Computed values

CsIO2 (Amm2)
functional: r2SCAN+rVV10
calculated lowest direct bandgap: 1.84 eV

BaY2ZnO5 (Pnma)
functional: r2SCAN meta-GGA
enthalpy of formation: -3.16 eV per atom